Simulation summary

- a-HfO2 (6.7 OH/nm²), reaction O-H* + HfCp2Me2 → O-Hf(C5H5)Me2* + CpH (HfCp2Me2 = bis(cyclopentadienyl)dimethylhafnium) at a full inhibitor layer of butanethiol (bound by BuSH + OH* → C4H9S* + H2O; 3.3 per nm²), 1.19 nm² cell, gas at 10 Pa: transition-state theory on rev-vdW-DF2//r2SCAN+rVV10 (remark: not checked against measurements; a surface atom is drawn up, over an unknown barrier; an unconfirmed saddle; one patch of a glass that a learned potential made; with estimated vibrations) log10 of the first-order rate constant for reaction of the adsorbed species, in s⁻¹, at 250 °C -14.4
- Cu native-oxide surrogate, Cu2O(100) with 5.6 bridging OH per square nanometer, reaction C6H11* + H2O → C6H12O + H* at a full inhibitor layer of 3-hexyne (bound by hexyne + H* → C6H11*; 2.8 per nm²), 1.43 nm² cell, gas at 10 Pa: transition-state theory on HSE06-D3(BJ)//r2SCAN+rVV10 (remark: r2SCAN+rVV10 missed its lab check on layers' densities and losses; a higher saddle may lie on the way; with estimated vibrations) log10 of the first-order rate constant for reaction of the adsorbed species, in s⁻¹, at 250 °C -10.1
- TiN(111), with a full layer of O in the places of the next N, and H on one O in three, reaction Ru(tmm)(CO)3 → Ru(tmm)(CO)2* + CO (Ru(tmm)(CO)3 = tricarbonyl(trimethylenemethane)ruthenium) at a full inhibitor layer of trimethoxy(propyl)silane (bound by Si(nPr)(OMe)3 + H* → SiC5H13O2* + CH4O; 1.8 per nm²), less one molecule per cell,, 1.62 nm² cell, gas at 10 Pa: transition-state theory on rev-vdW-DF2//r2SCAN+rVV10 (remark: not checked against measurements; a spectator ligand has slipped on or left its metal; from a constrained structure, not a true saddle; other bonds change too; the top may be a constrained point on the way into the layer; with estimated vibrations) log10 of the first-order rate constant for reaction of the adsorbed species, in s⁻¹, at 250 °C -7.4
- bare W(110) surface, reaction ethanedithiol → S* + C2H4* + S* + H* + H* (in which further bonds part too; ethanedithiol = 1,2-ethanedithiol), 1.13 nm² cell, gas at 10 Pa: transition-state theory on rev-vdW-DF2//r2SCAN+rVV10 (remark: this method missed its lab check on sticking probabilities; other bonds change too; the saddle covers only part of the step; the saddle may be that of another motion; with estimated vibrations) log10 of the first-order rate constant for reaction of the adsorbed species, in s⁻¹, at 250 °C 11.0
- a-Si2N2O with mixed termination (1.7 NH2 + 3.4 OH + 3.4 NH per nm²), reaction N-H* + PH2(tBu) → N-PH(tBu)* + H2 (PH2(tBu) = (tert-butyl)phosphine), 1.18 nm² cell, gas at 10 Pa: transition-state theory on HSE06-D3(BJ)//r2SCAN+rVV10 (remark: r2SCAN+rVV10 missed its lab check on sticking probabilities; its edge-sharing tetrahedra may be unusually reactive; one patch of a glass that a learned potential made; the slab has a lower form; with estimated vibrations) log10 of the first-order rate constant for reaction of the adsorbed species, in s⁻¹, at 250 °C -11.0
- SiOCH, modeled as methylated amorphous SiO2 with 2.8 Si-CH3 and 1.4 OH per nm², reaction benzotriazole → C6H4N3* + H* (by N-H scission, opening one of the surface's Si-O bonds), 1.45 nm² cell, gas at 10 Pa: transition-state theory on rev-vdW-DF2//r2SCAN+rVV10 (remark: this method missed its lab check on sticking probabilities; one patch of a glass that a learned potential made; the slab may have a lower form; with estimated vibrations) log10 of the first-order rate constant for reaction of the adsorbed species, in s⁻¹, at 250 °C -6.7
- amorphous Si3N4 with surface densities of 4.3 NH2 and 4.3 NH per nm², reaction Mo(CO)6 → Mo(CO)5* + CO at a full inhibitor layer of acetic acid (bound by AcOH + NH2* → C2H3O2* + NH3; 4.3 per nm²), less one molecule per cell,, 1.16 nm² cell, gas at 10 Pa: transition-state theory on rev-vdW-DF2//r2SCAN+rVV10 (remark: not checked against measurements; its edge-sharing tetrahedra may be unusually reactive; one patch of a glass that a learned potential made; the slab has a lower form; with estimated vibrations) log10 of the first-order rate constant for reaction of the adsorbed species, in s⁻¹, at 250 °C 0.1
- a-Al2O3 (7.2 OH/nm²), reaction O-H* + Hf(NMe2)4 → O-Hf(NMe2)3* + HNMe2 (Hf(NMe2)4 = tetrakis(dimethylamido)hafnium) at a full inhibitor layer of ethanol (bound by EtOH + OH* → C2H5O* + H2O; 5.4 per nm²), 1.11 nm² cell, gas at 10 Pa: transition-state theory on optB88-vdW//r2SCAN+rVV10 (remark: not checked against measurements; a surface atom is drawn up, over an unknown barrier; from a constrained structure, not a true saddle; one patch of a glass that a learned potential made; the slab has a lower form; the top may be a constrained point on the way into the layer; with estimated vibrations) log10 of the first-order rate constant for reaction of the adsorbed species, in s⁻¹, at 250 °C -3.1
- bare Ru(0001) surface, reaction SiMe2(C2H4CF3)(NMe2) → SiMe2(C2H4CF3)* + NMe2* (SiMe2(C2H4CF3)(NMe2) = (dimethylamino)dimethyl(3,3,3-trifluoropropyl)silane), 1.01 nm² cell, gas at 10 Pa: transition-state theory on optB88-vdW//r2SCAN+rVV10 (remark: r2SCAN+rVV10 missed its lab check on sticking probabilities; crowded by its periodic images; with estimated vibrations) log10 of the first-order rate constant for reaction of the adsorbed species, in s⁻¹, at 250 °C 1.6
- silicon (100) surface, 2×1 dimer reconstruction, with one hydrogen atom on each dimer atom, reaction Si-H* + Hf(NMe2)4 → Si-Hf(NMe2)3* + HNMe2 (Hf(NMe2)4 = tetrakis(dimethylamido)hafnium) at a full inhibitor layer of butylphosphonic acid (bound by BuPO3H2 + H* → PC4H10O3* + H2; 5.1 per nm²), 1.18 nm² cell, gas at 10 Pa: transition-state theory on HSE06-D3(BJ)//r2SCAN+rVV10 (remark: not checked against measurements; a surface atom is drawn up, over an unknown barrier; from a constrained structure, not a true saddle; its electronic state is in doubt; other bonds change too; with estimated vibrations) log10 of the first-order rate constant for reaction of the adsorbed species, in s⁻¹, at 250 °C -55.6
- amorphous MoO3 with an OH density of 4.1 nm⁻², as a model of native Mo oxide, reaction O-H* + MoO2(acac)2 → O-MoO(OH)(acac)2* (MoO2(acac)2 = bis(acetylacetonato)dioxomolybdenum), 1.46 nm² cell, gas at 10 Pa: transition-state theory on optB88-vdW//r2SCAN+rVV10 (remark: r2SCAN+rVV10 missed its lab check on sticking probabilities; an upper limit; from a constrained structure, not a true saddle; one patch of a glass that a learned potential made; with estimated vibrations) log10 of the first-order rate constant for reaction of the adsorbed species, in s⁻¹, at 250 °C 3.8
- bare Cu(111), reaction Hf(NMe2)4 → Hf(NMe2)3* + NMe2* (Hf(NMe2)4 = tetrakis(dimethylamido)hafnium) at a full inhibitor layer of acetylacetone (enol) (bound by Hacac → C5H7O2* + ½ H2; 2.7 per nm²), less one molecule per cell,, 1.48 nm² cell, gas at 10 Pa: transition-state theory on rev-vdW-DF2//r2SCAN+rVV10 (remark: not checked against measurements; the inhibitors move aside, over an unknown barrier; with estimated vibrations) log10 of the first-order rate constant for reaction of the adsorbed species, in s⁻¹, at 250 °C 1.8
- hydroxylated m-ZrO2(-111) with 4.5 × 10¹⁴ bridging OH/cm², reaction O-H* + Hf(NMe2)4 → O-Hf(NMe2)3* + HNMe2 (Hf(NMe2)4 = tetrakis(dimethylamido)hafnium) at a full inhibitor layer of bis(dimethylamino)dimethylsilane (bound by SiMe2(NMe2)2 + H* → SiC4H12N* + C2H7N; 2.3 per nm²), 1.33 nm² cell, gas at 10 Pa: transition-state theory on HSE06-D3(BJ)//r2SCAN+rVV10 (remark: not checked against measurements; from a constrained structure, not a true saddle; the reference layer relaxed to a lower form; with estimated vibrations) log10 of the first-order rate constant for reaction of the adsorbed species, in s⁻¹, at 250 °C -44.2